First-principles data

Ti6Al3C2N (P6322), -0.75% biaxial strain in the (0001) plane; PET-OMat-S (machine-learned potential); energy relative to the unstrained cell 1.562 meV/atom; mean in-plane stress, positive in tension -2.477 GPa
Nb₆MnMg (#200), -0.8% [111] uniaxial strain; MACE-MPA-0 (machine-learned potential); energy relative to the unstrained cell 0.473 meV/atom; uniaxial stress, positive in tension -1.054 GPa
HfTi₂N₃ (#12), ε_biax = +1% in the (010) plane, all other strains zero; PET-OMat-S (machine-learned potential); energy relative to the unstrained cell 3.771 meV/atom; mean in-plane stress, positive in tension 5.638 GPa
Sc6As4TeS (C2/m), -2% uniaxial strain along [001]; PET-MAD-S 1.6 (machine-learned potential); energy relative to the unstrained cell 3.522 meV/atom; uniaxial stress, positive in tension -2.681 GPa
HRhS₂ (#31), ε_biax = +1.6% in the (010) plane, all other strains zero; r²SCAN+D3(BJ); energy relative to the unstrained cell 4.880 meV/atom; mean in-plane stress, positive in tension 3.176 GPa
rock-salt zinc sulfide (#225), ε_biax = -2.4% in the (001) plane, all other strains zero; PET-OMat-S (machine-learned potential); energy relative to the unstrained cell 11.11 meV/atom; mean in-plane stress, positive in tension -5.092 GPa
Pt₂CoNiAl₆ (#6), ε_biax = +4.5% in the (001) plane, all other strains zero; PET-OMat-S (machine-learned potential); energy relative to the unstrained cell 55.58 meV/atom; mean in-plane stress, positive in tension 11.85 GPa
BaAgBi (#194), under biaxial strain of -3% in the (112̄0) plane; MACE-MPA-0 (machine-learned potential); energy relative to the unstrained cell 11.60 meV/atom; mean in-plane stress, positive in tension -1.959 GPa
SrCaMg₂Zn₂Ge₄ (#21), +1% [001] uniaxial strain; GGA-PBEsol; energy relative to the unstrained cell 0.275 meV/atom; uniaxial stress, positive in tension 0.603 GPa
rock-salt aluminum nitride, -3% [110] uniaxial strain; PET-MAD-S 1.6 (machine-learned potential); energy relative to the unstrained cell 12.42 meV/atom; uniaxial stress, positive in tension -16.63 GPa
Pb₅ZnSe₆ (#12), +3% axial strain along [001] at fixed cross-section; PET-OMAD-S (machine-learned potential); energy relative to the unstrained cell 4.832 meV/atom; uniaxial stress, positive in tension 1.821 GPa
antiperovskite Ba₃SnO (#221), under biaxial strain of +2.4% in the (110) plane; PBE0-1/3; energy relative to the unstrained cell 11.33 meV/atom; mean in-plane stress, positive in tension 2.147 GPa
Mn₆GaGe (#123), under biaxial strain of +1% in the (100) plane; HSEsol (remark: doubtful); energy relative to the unstrained cell 1.324 meV/atom; mean in-plane stress, positive in tension 1.322 GPa
CsNaOsO₄ (#82), +1% [001] uniaxial strain; GGA-PBEsol; energy relative to the unstrained cell 0.053 meV/atom; uniaxial stress, positive in tension 0.166 GPa
Ti₂VNi₃ (#166), +1% [11̄00] uniaxial strain; PET-MAD-S 1.6 (machine-learned potential); energy relative to the unstrained cell 0.919 meV/atom; uniaxial stress, positive in tension 2.360 GPa
alpha2-trititanium aluminide, under biaxial strain of +2.4% in the (101̄0) plane; r²SCAN+D3(BJ)-ATM; energy relative to the unstrained cell 13.37 meV/atom; mean in-plane stress, positive in tension 5.363 GPa
Ta₈Co (#139), under biaxial strain of -1% in the (001) plane; EAM (force field); energy relative to the unstrained cell 1.789 meV/atom; mean in-plane stress, positive in tension -1.649 GPa
V₂Cu (#69), ε_biax = +2.4% in the (001) plane, all other strains zero; MACE-MPA-0 (machine-learned potential); energy relative to the unstrained cell 14.85 meV/atom; mean in-plane stress, positive in tension 7.237 GPa
Ta₃NbRu₄ (#139), -0.8% [110] uniaxial strain; PET-MAD-S 1.6 (machine-learned potential); energy relative to the unstrained cell 0.673 meV/atom; uniaxial stress, positive in tension -1.733 GPa
Cu₂FeAlO₄ (#164), under biaxial strain of +2% in the (101̄0) plane; PET-OMat-S (machine-learned potential); energy relative to the unstrained cell 9.842 meV/atom; mean in-plane stress, positive in tension 7.327 GPa
Co4Ga3Sn (P4/mmm), -1.5% uniaxial strain along [100]; PET-OMAD-S (machine-learned potential); energy relative to the unstrained cell 1.376 meV/atom; uniaxial stress, positive in tension -2.557 GPa
W2Mo2NbCrC6 (Cm), -2.4% biaxial strain in the (001) plane; PET-OMAD-S (machine-learned potential); energy relative to the unstrained cell 27.60 meV/atom; mean in-plane stress, positive in tension -18.49 GPa
BaZrO3 (I4/mcm), +2.25% shear strain between [110] and [001]; GGA-PBEsol; energy relative to the unstrained cell 1.871 meV/atom; shear stress 1.912 GPa
TiPdNiAl (P-6m2), -2% biaxial strain in the (10-10) plane; PET-OMat-S (machine-learned potential); energy relative to the unstrained cell 9.356 meV/atom; mean in-plane stress, positive in tension -5.144 GPa